Simulation summary

compound, space group, case, functional, result
monoclinic Si₇C, "Pm, #6", "substitutional Mg impurity at the Si site (site 2 of 7), 1 out of 28", PBEsol, density of states within about 0.4 eV of the Fermi level 0.145 states/eV per atom
orthorhombic Hf₃Zr₃CN₅, "Pmm2, #25", -, r2SCAN+rVV10, density of states within about 0.4 eV of the Fermi level 0.261 states/eV per atom
orthorhombic TaCoSi, "Pnma, #62", "substitutional Hf impurity at the Ta site, 1 out of 8", LDA, density of states within about 0.4 eV of the Fermi level 0.508 states/eV per atom
tetragonal EuIrAl₄Si₂, "P4/mmm, #123", "substitutional La impurity at the Eu site, 1 out of 4", HISS, density of states within about 0.4 eV of the Fermi level 0.196 states/eV per atom; spin polarisation near the Fermi level 3.19 %; net spin moment of the cell 20.85 μB; largest spin moment on one atom 6.949 μB
trigonal Ti₃TaGa₂N₂, "P3m1, #156", "substitutional Sn impurity at the Ga site (next to 6 Ga and 6 Ti), 1 out of 8", r2SCAN, density of states within about 0.4 eV of the Fermi level 0.437 states/eV per atom
PtCo2CuAl4, I4/mmm, -, r2SCAN, density of states within about 0.4 eV of the Fermi level 0.282 states/eV per atom; spin polarisation near the Fermi level -11.64 %; largest spin moment on one atom 1.200 μB
hexagonal LuIr₃B₂, "P6/mmm, #191", "substitutional Sr impurity at the Lu site, 1 out of 6", HSE12, density of states within about 0.4 eV of the Fermi level 0.093 states/eV per atom
orthorhombic SrAg₅Se₄, "Immm, #71", "neutral Se vacancy (6-fold site), cell size N_atoms = 30", PBEsol, density of states within about 0.4 eV of the Fermi level 0.423 states/eV per atom